Simulation summary

[r2SCAN+rVV10] Ba2CeZnSe5 in Cmc21, #36: electron mass (along a) = 9.2 m_e
[r2SCAN] V3Fe4Ga in R-3m, #166: mean Bader charge (V) = 0.85 e, mean Bader charge (Fe) = -0.56 e, mean Bader charge (Ga) = -0.30 e
[r2SCAN] Ca2ScAlS5 in Cmc21: bulk modulus = 51 GPa
[HSE06] BiNiNbO5 in P-1, #2: sizes of the largest moments within atomic spheres (Ni) = 1.72 μB
[HSE06] Ca3Hf2ZrAs6 in C2/m, #12: calculated band gap = 0.00 eV
[r2SCAN+rVV10] C7H13Br3OTe in P-1: formation energy = -0.19 eV per atom
[r2SCAN] GdNiIn in P-62m, #189: shear modulus = 37.6 GPa, Young's modulus = 99.0 GPa, Poisson ratio = 0.32, density = 8.98 g/cm³, hydrostatic bulk modulus = 89.8 GPa, universal anisotropy index = 1.1
[r2SCAN] Ca3In4Ge2 in P-62m, #189: bulk modulus = 48 GPa
[r2SCAN] Ca2ZnGa in P4/mmm, #123: states at the Fermi level = 0.44 per eV per atom
[r2SCAN] Rh5ZnB2 in Immm: states at the Fermi level per eV per atom of its element (Rh 4d) = 0.93, states at the Fermi level per eV per atom of its element (Zn 3d) = 0.017, states at the Fermi level per eV per atom of its element (B 2p) = 0.14
[r2SCAN] Ti2MoIr in P4/mmm, #123: nearest neighbours (Ti–Ir) = 2.70 Å, nearest neighbours (Ti–Mo) = 2.70 Å
[r2SCAN] LaNiN in P42/mmc, #131: mean interband ε2 from 800 to 2500 nm = 18
[r2SCAN+rVV10] C10H2F4O2S in P-1, #2: distance to the next valence band = 0.09 eV
[r2SCAN+U] double perovskite Ca2CoWO6: hole mass (at 10° from the normal to the ab plane) = 3.0 m_e, hole mass (along b) = 6.6 m_e, hole mass (at 10° from a) = 14 m_e
[r2SCAN] AcRh(AsO4)2 in C2/m, #12: distance to the next valence band = 0.56 eV
[r2SCAN] TiNiPd3 in C2/m: states at the Fermi level = 0.54 per eV per atom